First-principles data

ScSb(100) [Fm-3m]/CrN(100) [Fm-3m] interface by r²SCAN+rVV10 => shortest film–substrate distance 2.27 Å, interface dipole potential 0.467 eV
VP(10-10) [P63/mmc]/Bi2Te3(0001) [R-3m] interface by r²SCAN+rVV10 => shortest film–substrate distance 2.54 Å, interface dipole potential 0.179 eV
P-6m2 WC(10-10) on R-3m Ge4As2Te7(0001) by r²SCAN+rVV10 => shortest film–substrate distance 2.21 Å, interface dipole potential 0.930 eV
Cu(111) [Fm-3m]/Mg3P2O8(011) [P21/c] interface by r²SCAN+rVV10 => shortest film–substrate distance 2.13 Å, interface dipole potential 0.0946 eV
Ag(100) [Fm-3m]/BaHfN2(001) [P4/nmm] interface by r²SCAN+rVV10 => shortest film–substrate distance 2.48 Å, interface dipole potential 2.95 eV
R-3c Fe2O3(0001) on P3121 AlPO4(0001) by r²SCAN+rVV10 => shortest film–substrate distance 1.74 Å, interface dipole potential -3.86 eV
V8N(100) [P42/mnm]/CuGaTe2(110) [I-42d] interface by r²SCAN+rVV10 => shortest film–substrate distance 2.31 Å, interface dipole potential 0.735 eV
Pnma Nb2C(100) on I4/m Ba2CaWO6(101) by r²SCAN+rVV10 => shortest film–substrate distance 2.02 Å, interface dipole potential 3.66 eV